Computed values

Within RPBE ΔSCF on r²SCAN+rVV10 geometries, a surface Al atom (bonded to H and 6 Al; 0.3 Å above the adsorbate-free surface's top heavy atom) beside the adsorbed product of the step H2 → H* + H* (H2 dissociates at a bond to H) on bare Al(111) surface (coverage 0.91 per nm²) (remark: its lab check passed, but had no case like this; the product may have lower forms) is found to have an Al 2p3/2 core-level binding energy relative to E_F (calibrated against one experimental peak) of 72.64 eV and an Al 2p3/2 core-level shift with respect to the substrate line of 0.00 eV.
An Al atom (bonded to 2 C and Cl, and to O of the surface) of intact adsorbed AlMe2Cl on β-Si₃N₄ (0001) facet functionalized with OH at 6.0/nm² and NH at 6.0/nm² (coverage 0.67 per nm²) was studied in PBEsol ΔSCF on r²SCAN+rVV10 geometries (remark: its lab check passed, but had no case like this; the surface is metastable, as it has a lower form; its calibration, in a metal, may not carry over; a bond of the surface opens), where its E_B(Al 2p3/2) (adsorbate-free surface E_vac = 0, calibrated to one experimental line) equals 77.94 eV.
Within HSE06 ΔSCF on r²SCAN+rVV10 geometries, a surface Al atom (bonded to F and 3 N; 1.8 Å below the adsorbate-free surface's top heavy atom; Al-F 1.66 Å, Al-N 1.87 to 1.90 Å; one of 2 alike) beside intact adsorbed AlCl3 on AlN(0001), with three F for every four top Al atoms (coverage 1.00 per nm²) (remark: its lab check passed, but had no case like this; the slab has an unscreened polarization field; partly dissociated, with a bond stretched by over 18%; the slab's own field lowers the top's lines by roughly 0.55 eV against the substrate's; its calibration, in a metal, may not carry over; at best metastable, as a reacted form is lower; a bond of the surface opens) is found to have an E_B(Al 2p3/2) (adsorbate-free surface E_vac = 0, calibrated to one experimental line) of 79.58 eV.
An Al atom (in C4H10AlO4; bonded to O and C, and to 3 O of the surface) of the adsorbed product of the step O-AlMe(OiPr)* + O3 → O-AlMe(OCMe2-OOOH)* (earlier: AlMe2(OiPr) monomer binds at O-H and loses Me as CH4) on hydroxylated alpha-phase Al₂O₃ (0001) with 15.3 × 10¹⁴ bridging OH groups per cm² (coverage 0.73 per nm²) was studied in PBEsol ΔSCF on r²SCAN+rVV10 geometries (remark: its lab check passed, but had no case like this; its calibration, in a metal, may not carry over; the product may have lower forms), where its E_B(Al 2p3/2) (adsorbate-free surface E_vac = 0, calibrated to one experimental line) equals 77.47 eV.
An Al atom (in C2H6Al; bonded to 2 C, and to Ge of the surface) of the adsorbed product of the step Ge-H* + AlMe3 → Ge-AlMe2* + CH4 on Ge(100)-(2×1), with one H on each dimer atom (coverage 0.78 per nm²) was studied in HSE06 ΔSCF on r²SCAN+rVV10 geometries (remark: its lab check passed, but had no case like this; its calibration, in a metal, may not carry over; the product may have lower forms), where its E_B(Al 2p3/2) (adsorbate-free surface E_vac = 0, calibrated to one experimental line) equals 78.02 eV.
Within PBEsol ΔSCF on r²SCAN+rVV10 geometries, an Al atom (bonded to 3 Cl, and to F of the surface) of intact adsorbed AlCl3 on amorphous HfO₂ with a surface fluorine density of 6.7 nm⁻² (coverage 0.84 per nm²) (remark: its lab check passed, but had no case like this; one small patch, and a learned potential made the glass; the surface is metastable, as it has a lower form; its calibration, in a metal, may not carry over) is found to have an E_B(Al 2p3/2) (adsorbate-free surface E_vac = 0, calibrated to one experimental line) of 81.46 eV.